DFT results

SiGeAs2O (P21); r2SCAN meta-GGA; electron effective mass 0.38 m_e